formula  space group  case  method  remark  result
non-crystalline In–Ga–Zn oxide with [In]:[Ga]:[Zn] = 3:1:1  -  Zn atom (bonded to 4 O; 3.92 Å from the defect) at an O vacancy (charge +2; the missing O was bonded to 3 In and 1 Ga; nearest metals Ga at 2.1 Å, In at 2.5 Å, In at 2.5 Å, In at 2.7 Å and In at 3.3 Å)  r2SCAN  such values missed their lab check; a learned potential made the glass  ⁶⁷Zn quadrupole coupling constant (C_Q) -34.6 MHz; quadrupolar asymmetry parameter η$_{Q}$ 0.36
bare Ge(001)-2×1  -  band of the antisymmetric Si-H stretch of SiH3 bonded to Si (one mode per cell) at the reacting site after the step Si2H6(g) → Si2H5* + H* (at neighbouring atoms of two dimers in one row (bare Ge and bare Ge)), supercell cross-section 2.6 nm²  PBEsol  not checked against measurements; the product may have lower forms  IR intensity per cell with the field normal to the surface 42 km/mol
aqueous H$_{2}$O$_{2}$ oxidation, with HF participating, of the Ge–Si bond in a cluster mimicking SiGe (Ge(SiH$_{3}$)(OH)$_{2}$-SiH$_{3}$)  -  3 extra waters included explicitly, relative to the preassociated etchant at 1 M, multistep oxidation path  PBE0-D3(BJ)/SMD//B3LYP-D4  this method missed its lab check  free energy of the pre-reaction complex with respect to the isolated reactants at 25 °C 9.8 kJ mol⁻¹; G(TS1) − ΣG(isolated reactants) at 25 °C (Ge–F bond formation and 2 H transfers) 37.7 kJ mol⁻¹; ΔG(INT1, adduct) at 25 °C relative to separated reactants 37.9 kJ mol⁻¹; Gibbs energy of the second transition state relative to the separated reactants (Si-F forms and Ge-F breaks, 25 °C) 55.1 kJ/mol; Gibbs energy of the second intermediate relative to the separated reactants (with the bond whole, 25 °C) 40.5 kJ/mol; ΔG(TS3, Ge–Si cleavage + H transfer) vs. separated reactants at 25 °C 56.5 kJ mol⁻¹
indiffusion of atomic hydrogen at the nickel/silicon-terminated NiSi(010) surface  -  axes b < a < c, 1.7 H atoms/nm², from its most stable site on the surface to that up to 2.15 Å deep, no tunneling  r²SCAN+rVV10 + harmonic transition-state theory on rescaled rev-vdW-DF2 geometries and vibrations  not checked against measurements  common logarithm of the first-order rate constant (s⁻¹) at 200 °C -2.2; common logarithm of the first-order rate constant (s⁻¹) at 300 °C 0.4; common logarithm of the first-order rate constant (s⁻¹) at 400 °C 2.3
extra H atom at an interstitial site near the amorphous Al$_{2}$O$_{3}$/amorphous InGa$_{3}$Zn$_{2}$O$_{8}$ interface  -  site in a-InGa$_{3}$Zn$_{2}$O$_{8}$ at 5.5 Å from interface no. 2, bound to 1 O in the +1 state and to 2 Ga in the -1 state  r2SCAN  one site in one model; one charge is only metastable; the glass itself may hold the carrier; the same calculation in HSE06 missed its lab check  (+1/-1) charge transition level above the VBM of amorphous InGa$_{3}$Zn$_{2}$O$_{8}$ 2.67 eV
Hf-doped SrTiO$_{3}$ perovskite (3 Hf replacing Ti per 8 f.u.)  -  SG P1, 1 SQS cell, unstressed, pc axes a ≤ b ≤ c  LDA  the same calculation in PBEsol on the r2SCAN+rVV10 structure missed its lab check  ε$_{∞}$ along a 5.41; b-axis optical permittivity 5.42; high-frequency relative permittivity parallel to the c axis 5.45
zinc-blende Ge$_{0.5}$Si$_{0.5}$  F-43m, #216  Be substituting for Ge (BeGe), single-mode RTA at T = 300 K, ordered approximant, net defect charge -2 e, 1×10²⁶ defects/m³, e-ph scattering omitted  PBEsol (partly with r²SCAN force constants) + T-matrix and Boltzmann transport  the same calculation in r2SCAN missed its lab check on dopants that give free carriers; from a small supercell, whose images affect the defect strongly; the real, disordered material conducts heat much less well  cut-off frequency below which phonon modes account for 50% of the lattice heat conduction 1.6 THz; phonon mean free path (MFP) at which cumulative κ reaches 50% of the total 820 nm
amorphous In-Ga-Zn oxide (In:Ga:Zn = 1:1:2)  -  O atom (neighbours Zn at 1.83 Å (which has 3 O), Ga at 1.85 Å (4 O), Zn at 1.95 Å (5 O); 3.5 Å from the defect) at an O vacancy holding one H (charge +1; as H on metal; the missing O was bonded to 1 Ga and 2 Zn; nearest metals Ga at 1.8 Å, Zn at 2.0 Å, Zn at 2.5 Å, Zn at 3.5 Å and Zn at 3.7 Å)  HSE06 ΔSCF on r²SCAN geometries  not checked against measurements; a learned potential made the glass; without the cell's charged background, about 0.2 eV higher per unit of positive charge  O 1s BE shift vs. mean O BE of the defect-free film -0.16 eV